Formula  Symmetry  Case  Functional  Remark  Result
TiSi  Pnma  free-standing 1.06 nm diameter [001] nanowire, 30 atoms per repeat, as Ti15Si15, 300 K, current along the wire, by projection on atomic spheres  DFT-r2SCAN  magnetic here, unlike the bulk, perhaps spuriously; another spin state competes  fraction of the ballistic conductance carried by undercoordinated atoms 81.0 %
bixbyite In₂O₃  -  In vacancy neighboring W on the In site, charge +1, spin 1/2, on the In site with 6 O at a mean 2.18 Å and the In site with 6 O at a mean 2.19 Å, about C1 symmetry, nucleus: O with 4 In at 2.16 to 2.22 Å, 2.66 Å from the atom with the most spin  r²SCAN on HSE06 geometries  this charge is never the stable one; in a test radical the isotropic part was over 25% off the all-electron value  isotropic ¹⁷O hyperfine constant A_iso -9.02 MHz; anisotropic ¹⁷O hyperfine coupling constant b (A∥ = a + 2b) -13.3 MHz
a-In-Zn-O (cation ratio In:Zn = 5:1)  -  O atom (bonded to 3 In and 1 Zn at 2.02 to 2.19 Å), defect-free, melt-quenched sample 6  LAK on r²SCAN geometries  such values missed their lab check; a learned potential made the glass  nuclear quadrupole coupling constant C_Q of ¹⁷O -1.45 MHz
amorphous phase of In-Ga-Zn-O with 3:2:1 cation stoichiometry  -  O atom (bonded to 3 In and 1 Ga at 1.86 to 2.32 Å), defect-free, melt-quenched sample 6  r²SCAN with semicore states  such values missed their lab check; a learned potential made the glass  nuclear quadrupole coupling constant C_Q of ¹⁷O -3.59 MHz
H interstitial in amorphous In-Al-Zn-O (In:Al:Zn = 3:1:2)  -  model 3 (154 atoms/cell)  HISS + transition-state theory with r²SCAN prefactors  a learned potential made the glass; the activation energy is too high, to judge by measurements on In-Ga-Zn oxides  Arrhenius activation energy of the defect diffusivity (q = +1, 100–400 °C) 1.61 eV; log₁₀(D₀ / cm² s⁻¹) for charge state +1, 100–400 °C -0.3
GaSb  F4̄3m, #216  primary Sb recoil, T = 0 K, 144 atoms, CN = 4 (Ga), initial velocity along [0.17 -1 0.01], 48° off the PKA→bonded neighbor vector, impact parameter b = 1.8 Å to Ga 4.8 Å ahead  r²SCAN molecular dynamics  not checked against measurements; from the kinematics of one head-on collision with a free atom  threshold H ion energy for any lasting displacement damage 461 eV; threshold He ion energy for any lasting displacement damage 122 eV; threshold B ion energy for any lasting displacement damage 50.1 eV; threshold F ion energy for any lasting displacement damage 32.1 eV; threshold Ar ion energy for any lasting displacement damage 20.2 eV; threshold As ion energy for any lasting displacement damage 15.9 eV
amorphous phase of In-Ga-Zn-O with 2:3:1 cation stoichiometry  -  Ga atom (bonded to 4 O; 3.56 Å from the defect) at an O vacancy holding two H (charge +2; as one H on metal and a hydroxyl; the missing O was bonded to 1 In and 2 Ga; nearest metals Ga at 1.9 Å, In at 1.9 Å, Ga at 3.1 Å, Ga at 3.2 Å and Ga at 3.6 Å)  DFT-r2SCAN  not checked against measurements; a learned potential made the glass; includes a lasting rearrangement of the glass; without the cell's charged background, about 0.2 eV higher per unit of positive charge; with the core hole its sign may differ  ΔEB(Ga 1s, initial state) with respect to the pristine-film Ga average 0.47 eV; initial-state gallium 1s core-electron binding energy minus that of the same atom without the defect 0.14 eV
monoclinic HfO₂  P2₁/c, #14  O vacancy neighboring Zr on the Hf site, charge +1, spin 1/2, on the O site with 3 Hf at a mean 2.08 Å, about C1 symmetry, nucleus: O with 4 Hf at 2.11 to 2.31 Å, 4.39 Å from the atom with the most spin  r²SCAN on HSE06 geometries  in a test radical the isotropic part was over 25% off the all-electron value  isotropic ¹⁷O hyperfine constant A_iso -15.2 MHz; anisotropic ¹⁷O hyperfine coupling constant b (A∥ = a + 2b) -4.49 MHz
a single Au adatom on Ir(100)  -  -  RPBE  the same calculation in r2SCAN+rVV10 missed its lab check on barriers  lowest-barrier direction's hop activation energy 0.455 eV
dissociation of adsorbed SiH₂Cl₂ into adsorbed SiH₂Cl and Cl on the F-covered, Si-terminated TaSi₂(101̄2) surface (15.7 F nm⁻²)  -  surface cell area 1.53 nm²  r²SCAN+rVV10//rev-vdW-DF2  the same calculation in rev-vdW-DF2 missed its lab check on clean surfaces' barriers; the surface itself rearranges; the layer rearranges into a lower form than its reference; it may split as it lands; the layer has a lower arrangement that the search missed; counts from the reactant's rearranged layer; the top may be too high, as its layer is in a higher form than the reactant's; the search may have missed a lower arrangement of the layer; may include a further rebuilding of the surface  reaction barrier measured from the adsorbed reactant 3.20 eV
normal Al-O bond in the near-interface region of the Al₂O₃/4H-SiC(0001) stack  -  1.3 Å into the amorphous Al2O3 from interface 1, the Si face, (0001), of 4H-SiC against Al2O3, total charge 0, reaction: among the atoms of Al-O + HF, a step that breaks O-H and forms O-H  r²SCAN+rVV10  one path at one site in one model; a more direct path may be much lower; not checked against measurements  Ea,fwd 1.09 eV; reverse energy barrier 0.70 eV
breaking of the Ga-As bond in a cluster model of GaAs, Ga(OH)₂(H₂O)-AsH₂, on reaction with H₃PO₄ in the aqueous phase  -  with 6 extra explicit water molecules and 1 M etchant, route where the new group first attaches to the metal  ωB97M-V/SMD//B3LYP-D4  this method missed its lab check; the vibrations don't confirm a saddle; includes the metal's uptake of water; the metal may hold too few waters  TS3 electronic energy (Ga-As bond breaks, vs. free reactants) -78.9 kJ mol⁻¹
pristine TiN(100)  -  C atom (in C5H5; bonded to H and 2 C; C-C 1.39 to 1.43 Å; one of 2 alike) of reacted NiCp2 (split into C5H5Ni (on N) and C5H5 (on Ti)), surface coverage 0.86 nm⁻²  r²SCAN ΔSCF on r²SCAN+rVV10 geometries  its lab check passed, but had no case like this; other products may be lower  C 1s core-level binding energy (CLBE, Fermi-level reference, aligned to one measured peak) 283.90 eV
[Fe(C₆H₁₉N₄)(OH)(H₂O)₂]³⁺(aq)  -  distorted octahedral, sextet, ligand bound by 3 amine N, protonated at amine N; ligand, in any protonation state: triethylenetetramine  B3LYP-D4/C-PCM with no outer waters  -  O–H distance for the bond involving the most positive hydrogen atom 0.972 Å; zero-point vibrational energy (ZPVE) 901.1 kJ mol⁻¹; coordination number of iron 6
wurtzite InN  P6₃mc, #186  La on the In site, uncharged defects, concentration 1×10^20 cm^-3  HSE06 (partly with r²SCAN force constants) + T-matrix and Boltzmann transport  the same calculation in r2SCAN missed its lab check  mean phonon-defect scattering rate at 0.5 THz (force-constant perturbation only) 0.038 ns⁻¹; mean phonon-defect scattering rate at 1 THz (force-constant perturbation only) 0.64 ns⁻¹; mean phonon-defect scattering rate at 1.5 THz (force-constant perturbation only) 3.9 ns⁻¹; mean phonon-defect scattering rate at 2 THz (force-constant perturbation only) 23 ns⁻¹; mean phonon-defect scattering rate at 3 THz (force-constant perturbation only) 34 ns⁻¹; mean phonon-defect scattering rate at 4 THz (force-constant perturbation only) 12 ns⁻¹
reaction Al(CH3CH(CH2)CH3)2(iPr-amd)* → Al(CH3CH(CH2)CH3)2* + iPr-amd* on Al/Cu-terminated η2-CuAl(001) (axes b < c < a)  -  iPr-amd: N,N'-diisopropylacetamidinate  harmonic transition-state theory on r²SCAN+rVV10//rev-vdW-DF2  the same calculation in rev-vdW-DF2 missed its lab check on barriers; no saddle, as the path falls straight to the products  log10 of the reverse rate constant in s⁻¹ at 300 °C, per site at unit coverages 5.2; log10 of the reaction probability per gas-surface collision at 300 °C 0.0